CuGa2Ti (Cmcm, No. 63) | GGA-PBEsol (remark: without LO-TO splitting) | maximum zone-center phonon frequency (no LO-TO splitting) 266 cm^-1
Cu3Au-type Ni3Pt, under uniaxial strain of -1.5% in the [110] direction | r²SCAN | calculated electronic band gap 0.00 eV
Cd2Pb3S8Sn3 (Cm, No. 8) | PET-OMAD-S (machine-learned potential) | atomic volume 23.3 Å^3/atom
Zr4InBi (Cmmm), +3% biaxial strain in the (100) plane, other dimensions held | GGA-PBEsol | electronic DOS in a window of about ±0.2 eV centered on the Fermi energy 0.803 states/eV per atom | elastic strain energy 27.60 meV/atom | average in-plane stress (σ_xx + σ_yy)/2 (tensile > 0) 6.195 GPa
AsB2P (R3m, No. 160), (10-10)-plane biaxial strain: -2.4% | GGA-PBEsol (remark: without LO-TO splitting) | maximum zone-center phonon frequency (no LO-TO splitting) 820 cm^-1
Ag3Pt3Ru2 (Pmm2, No. 25) | GGA-PBEsol | atomic volume 15.2 Å^3/atom
C6H2F2N2O (P212121, No. 19) | HSE06+D3(BJ) | calculated electronic band gap 3.22 eV
Al5NiPdSr (Imm2, No. 44) | GGA-PBEsol (remark: without LO-TO splitting) | maximum zone-center phonon frequency (no LO-TO splitting) 430 cm^-1